Calculated properties

Crystal & Space group & System & Theory & Result \\
\hline
rutile (TiO2) & - & O 1s photoelectron line, reference: IrO2, in space group 136 & r²SCAN & BE relative to the VBM 528.03 eV; core-level shift (CLS) -1.97 eV; initial-state component of the XPS chemical shift -2.94 eV; final-state screening contribution to the chemical shift 0.98 eV \\
moganite (SiO2) & - & at 300 K & r²SCAN & median group velocity of heat-carrying phonons along the direction of lowest thermal conductivity 1.9 km s⁻¹; median heat-carrier lifetime in the least thermally conductive direction 2.4 ps \\
Cs2AgTaS4 & Fddd, #70 & at 300 K & r2SCAN+rVV10 & median velocity of phonons carrying heat along the best-conducting direction 1.3 km s⁻¹; median lifetime of heat-carrying phonons along the direction of highest thermal conductivity 2.2 ps \\
kagome-staircase Ni3V2O8 & - & - & r2SCAN+U & net magnetization 0.2 μ_B/atom \\
AgZn2GaSe4 & I-42m & - & r²SCAN & NLO coefficient d_powder 29.2 pm/V; maximum second-order NLO coefficient d for co-polarized fundamental and SH waves 39.9 pm/V; Miller's rule coefficient Δ 0.131 pm/V \\
Sr3AlN3 & P63/m, #176 & at 600 K & r²SCAN & lattice thermal conductivity 2.6 W/m-K; lattice thermal conductivity κ_pure of isotopically pure material 2.6 W/m-K; lattice thermal conductivity at a crystallite size of 100 nm 1.9 W/m-K; lattice component of thermal diffusivity 1.3 mm²/s; CV 2.04 MJ/(m³ K); specific-heat-weighted anharmonic phonon linewidth in percent of frequency 4.6 \\
SmTiO3 & Pnma & at 600 K & r2SCAN+U & phonon frequency at 50% of cumulative κ_lat (grain size 100 nm) 73 cm^-1; phonon frequency at 90% of cumulative κ_lat (grain size 100 nm) 342 cm^-1 \\
La6Pd13Zn4 & Im-3m, #229 & - & r²SCAN & ħω_p 2.7 eV; Fermi-surface rms of the electron group velocity 0.38 ×10⁶ m/s; total DOS at the Fermi level (both spins) 0.37 per eV per atom; EPC constant λ 0.25; transport electron-phonon coupling constant 0.25; phonon energy at which the cumulative transport electron-phonon coupling reaches half its total 10 meV \\